Calculated properties

Ca3MgCu2 (space group P4/mmm); r2SCAN; density of states within about 0.2 eV of the Fermi energy 0.788 states/eV per atom
hexagonal intermetallic WPd₃ (space group P6₃/mmc, hexagonal); PBEsol; density of states within about 0.2 eV of the Fermi energy 0.761 states/eV per atom; Hill shear modulus 99.52 GPa; Hill Young's modulus EH 263.8 GPa; elastic constant C11 406.0 GPa; elastic constant C12 198.7 GPa; elastic constant C13 153.3 GPa
La4PtIn3 (space group Pmm2), on the lattice of La4NiIn3; PBEsol; density of states within about 0.2 eV of the Fermi energy 0.957 states/eV per atom
rhombohedral intermetallic SrPtCuZn (space group R3m, rhombohedral), +0.8% uniaxial strain along [1-100]; HSE06; density of states within about 0.2 eV of the Fermi energy 0.352 states/eV per atom; Fermi velocity averaged over the Fermi surface 7.080 10⁵ m/s; strain energy Es 0.359 meV atom⁻¹; uniaxial normal stress (compression negative) 0.678 GPa
Ca2AuB (space group R3m), on the lattice of Ca2IrB; r2SCAN; density of states within about 0.2 eV of the Fermi energy 0.684 states/eV per atom; Drude plasma energy ħω_p averaged over directions 5.335 eV; Drude plasma frequency for light polarized in the basal plane 6.418 eV; intraband plasma energy for polarisation parallel to the c axis 1.728 eV; (ρλ)_avg over directions 11.21 10⁻¹⁶ Ω m²; in-plane ρλ product 7.907 10⁻¹⁶ Ω m²
tetragonal intermetallic Hf₃Cu₂ (space group I4/mmm, tetragonal), at 4 GPa; PBEsol+SOC; density of states within about 0.2 eV of the Fermi energy 0.742 states/eV per atom
monoclinic HfSe₂Te₂Ti (space group Pm, monoclinic), on the lattice of HfZrSe2Te2; rVV10; density of states within about 0.2 eV of the Fermi energy 0.373 states/eV per atom
tetragonal intermetallic VFe₂Rh (space group I4/mmm, tetragonal); BEEF-vdW (remark: doubtful); density of states within about 0.2 eV of the Fermi energy 1.076 states/eV per atom; Fermi velocity averaged over the Fermi surface 2.668 10⁵ m/s; near-EF spin polarization -58.35 %; max. atomic spin moment ms 2.469 μ_B
Pd2CuAl (space group I4/mmm); r2SCAN; density of states within about 0.2 eV of the Fermi energy 0.231 states/eV per atom; Fermi velocity averaged over the Fermi surface 10.33 10⁵ m/s; Drude plasma energy ħω_p averaged over directions 7.140 eV; Drude plasma frequency for light polarized in the basal plane 6.093 eV; intraband plasma energy for polarisation parallel to the c axis 8.871 eV; (ρλ)_avg over directions 10.50 10⁻¹⁶ Ω m²
AuInSn2 (space group P4mm); OFR2; density of states within about 0.2 eV of the Fermi energy 0.446 states/eV per atom; Fermi velocity averaged over the Fermi surface 8.994 10⁵ m/s
tetragonal intermetallic Ag₂Pt₅Cu (space group I4/mmm, tetragonal); PBEsol (remark: doubtful: the k-mesh, or the interpolation on it, may be too coarse); density of states within about 0.2 eV of the Fermi energy 0.742 states/eV per atom
delta-Al₃Ni₂, -1% uniaxial strain along [11-20]; HSE06; density of states within about 0.2 eV of the Fermi energy 0.205 states/eV per atom; strain energy Es 0.920 meV atom⁻¹; uniaxial normal stress (compression negative) -2.200 GPa
monoclinic intermetallic NbW₃Al₄ (space group Pm, monoclinic); r2SCAN; density of states within about 0.2 eV of the Fermi energy 0.431 states/eV per atom
Sn2TiSe4Te2 (space group C2/m); rev-vdW-DF2 (remark: doubtful: it relaxed to a cell whose proportions differ from the given one's by over 8%); density of states within about 0.2 eV of the Fermi energy 0.365 states/eV per atom
Nb6IrAl (space group Pm-3); AM05; density of states within about 0.2 eV of the Fermi energy 0.921 states/eV per atom
Ti4C2AsP (space group P-6m2); r²SCAN-L; density of states within about 0.2 eV of the Fermi energy 0.647 states/eV per atom
TiNbRu3Ga (space group Amm2); HISS; density of states within about 0.2 eV of the Fermi energy 0.080 states/eV per atom
ZrNi2As2 (space group I4/mmm); MS-PBEl; density of states within about 0.2 eV of the Fermi energy 0.502 states/eV per atom
tetragonal intermetallic MgZr₂Rh (space group P4mm, tetragonal), +0.5% uniaxial strain along [110]; WC; density of states within about 0.2 eV of the Fermi energy 0.521 states/eV per atom; Fermi velocity averaged over the Fermi surface 3.883 10⁵ m/s
tetragonal intermetallic Nb₂Co (space group I4/mmm, tetragonal); PBEsol; density of states within about 0.2 eV of the Fermi energy 0.997 states/eV per atom; Fermi velocity averaged over the Fermi surface 2.921 10⁵ m/s; near-EF spin polarization -9.68 %; max. atomic spin moment ms 0.450 μ_B
rhombohedral barium chromium fluoride BaCrF₆ (space group R3̄m, rhombohedral), +1% biaxial strain in the (0001) plane; LDA; density of states within about 0.2 eV of the Fermi energy 0.929 states/eV per atom; near-EF spin polarization 100 %; max. atomic spin moment ms 1.857 μ_B
CaCu2Sn2 (space group C2/m), -0.5% uniaxial strain along [001]; BLYP; density of states within about 0.2 eV of the Fermi energy 0.424 states/eV per atom
trigonal dihafnium sulfide (space group P3̄m1, trigonal); LAK; density of states within about 0.2 eV of the Fermi energy 0.235 states/eV per atom; Fermi velocity averaged over the Fermi surface 5.703 10⁵ m/s
orthorhombic intermetallic Ti₃Sn (space group Pmmn, orthorhombic), on the lattice of Ti3Al; r²SCAN+D3(BJ)+SOC; density of states within about 0.2 eV of the Fermi energy 0.929 states/eV per atom